First-principles data

According to PBEsol, the band of the umbrella of CH3 bonded to C (3 modes per cell) at the reacting site after the step Si-H* + Hf(NEtMe)4 → Si-Hf(NEtMe)3* + HNEtMe on H-passivated Si(111) surface with one H bonded to each top-layer Si (1.2 nm² supercell) (remark: the product may have lower forms) has an intensity-weighted average harmonic wavenumber of 1324 cm^-1.

According to PBEsol, the band of the bend of OH bonded to Si (the highest in wavenumber of 3 such; one mode per cell) at the reacting site before the step O-H* + SiMe3Cl → O-SiMe3* + HCl on amorphous SiO₂ surface with 4.1 OH groups per nm² (1.5 nm² supercell) (remark: such values missed their lab check in r2SCAN+rVV10; one small patch, and a learned potential made the glass) has a harm. freq. of 1120 cm^-1.